Calculated properties

With DFT (r2SCAN), we obtain for InGa3P3Sb [R3m] an average volume per atom of 23.7 Å^3/atom.

Calculations on Ni2CuAl [I4/mmm] ((001)-plane biaxial strain: +0.5%) with DFT (LDA) yield an average volume per atom of 10.8 Å^3/atom.

With PET-OMat-S (machine-learned potential), we obtain for Pb2Si3 [C2/m] an average volume per atom of 27.7 Å^3/atom.

With MACE-MPA-0+D3(BJ) (machine-learned potential), we obtain for Be2CdHgS4 [I-4] an average volume per atom of 18.5 Å^3/atom.